First-principles data

metathesis reaction SiH2I2 + SiH2Cl2 → SiHClI2 + SiH3Cl in the gas phase / transition-state theory with Eckart tunneling on PW6B95-D3(BJ)//ωB97X-D3(BJ) (remark: not checked against measurements) / log10 of the high-pressure-limit rate constant (cm³ molecule⁻¹ s⁻¹) at 100 °C: -36.9 / log10 of the high-pressure-limit rate constant (cm³ molecule⁻¹ s⁻¹) at 200 °C: -32.2 / log10 of the high-pressure-limit rate constant (cm³ molecule⁻¹ s⁻¹) at 300 °C: -29.2 / log10 of the high-pressure-limit rate constant (cm³ molecule⁻¹ s⁻¹) at 400 °C: -27.0